Compound & Symmetry & Case & Theory & Result \\
\hline
tetragonal Pt₅YMg₄ & P4/mmm & - & r2SCAN+SOC & density of states within about 0.4 eV of the Fermi level 0.303 states/eV per atom \\
cubic TaTiBa₂O₆ & Fm3̄m & V_Ti×, relative to the pure elements, supercell of 40 atoms & DFT (PBEsol) & formation energy 5.5 eV \\
tetragonal Fe₂UP₂ & I4/mmm & - & DFT (PBEsol) & lattice constant a 3.758 Å; lattice constant c 9.212 Å; density 10.51 g/cm³; mean distance to the nearest neighbour 2.347 Å; mean distance from U to its 16 nearest neighbours 2.931 Å \\
MoCo8 & I4/mmm & neutral N interstitial, 27-atom cell, Co-rich & DFT (PBEsol) & formation energy -0.3 eV \\